First-principles data

PET-OMAD-S (machine-learned potential) predicts that Mo$_3$NbTi$_2$ [#38] has an atomic volume of 15.7 Å3/atom.
PET-OMAD-S (machine-learned potential) predicts that CsRbSe [#129] has a bulk elastic modulus of 14 GPa.
DFT (r2SCAN) predicts that AlB$_3$P$_3$Sb [#8] has a hole eff. mass (directional harmonic avg.) of 0.268 m_0.
DFT (r2SCAN) gives HgGa4As4S [R3m] (remark: doubtful) a κ$_L$ along the c axis at 300 K of 1.879 W m⁻¹ K⁻¹.
DFT (r2SCAN) predicts that AlIrLi$_2$O$_4$ [#10] (-2% isotropic strain within the (100) plane) has a unit-cell parameter a of 5.053 angstrom, a b-axis length of 2.873 angstrom, a cell length c of 5.062 angstrom, a ρ of 7.108 g/cm^3, a mean nearest-neighbor separation of 1.975 angstrom and a shortest bond length from O to its first coordination sphere of 1.879 angstrom.
DFT-LDA predicts that Mo$_3$Nb [#71] has a lowest optical-branch frequency at the BZ center (negative for an imaginary mode) of 179.3 1/cm.
PET-OMat-S (machine-learned potential) predicts that CoFeSiW [#216] has a lowest optical-branch frequency at the BZ center (negative for an imaginary mode) of 164.8 1/cm.
DFT (PBEsol) gives As2O2Te [I4/mmm] an atomic volume of 15.4 Å3/atom.
hybrid DFT (HSE06) predicts that La$_2$PRu [#38] has a formation enthalpy of -0.94 eV atom⁻¹.
r2SCAN+D3(BJ) gives La2Y2O4TeSe [Amm2] a m$_e$* of 5.53 m_0.
DFT (PBEsol) predicts that SSc$_3$Se [#10] (in the In$_3$SeS lattice) (remark: without LO-TO splitting) has a highest Γ-point phonon frequency of 278 1/cm.
DFT (r2SCAN) gives AlTaTi [#194] a ρ of 8.553 g/cm^3, a mean nearest-neighbor separation of 2.674 angstrom, a unit-cell parameter a of 4.584 angstrom, a cell length c of 5.457 angstrom and an average of the 14 shortest interatomic distances from the Ta site of 2.942 angstrom.
MACE-MPA-0 (machine-learned potential) gives CuGaPt$_2$ [#47] a Hill-averaged shear modulus G$_H$ of 54.00 GPa, a Young's modulus (Voigt–Reuss–Hill average) of 148.0 GPa, a Voigt-Reuss-Hill Poisson ratio ν$_{VRH}$ of 0.371, a polycrystalline longitudinal sound velocity of 4.154 km s⁻¹, an isotropic aggregate V$_S$ of 1.883 km s⁻¹ and an elastic Debye temperature θ$_D$ of 260.6 K.
r2SCAN+D3(BJ)-ATM predicts that CuInMgS$_4$Zn [#82] has a m$_e$* of 0.20 m_0.
DFT (r2SCAN) gives γ-molybdenum monocarbide [#187] (+2% isotropic strain within the (10-10) plane) an atomic volume of 10.6 Å3/atom.
DFT (PBEsol) predicts that Nb$_2$Ta [#227] has a largest normal-mode wavenumber at the simulation cell's Brillouin-zone center of 360.9 1/cm, a Voigt-Reuss-Hill Poisson ratio ν$_{VRH}$ of 0.353, a polycrystalline longitudinal sound velocity of 4.979 km s⁻¹, an isotropic aggregate V$_S$ of 2.372 km s⁻¹ and an elastic Debye temperature θ$_D$ of 302.5 K.